First-principles data

* Sn(OH)Cl [C2/m]: r2SCAN+rVV10 heat of formation -1.22 eV per atom